DFT results

monoclinic hafnia in P21/c, Mo_Hf, charge 0, spin 1, about C1 symmetry, nucleus: Mo with 7 O at 2.01 to 2.19 Å, part of the defect and with the most spin / HSE06 hybrid DFT (remark: transition-metal guests' couplings missed their lab check; the orbital term is left out, and may be large) / smallest-magnitude principal component of the molybdenum-95 hyperfine interaction: 72.9 MHz / intermediate-magnitude principal value of the ⁹⁵Mo hyperfine tensor: 92.6 MHz / ⁹⁵Mo principal hyperfine coupling constant of largest magnitude: 110 MHz / ⁹⁵Mo isotropic HFCC due to spin polarization of the core electrons: 18.3 MHz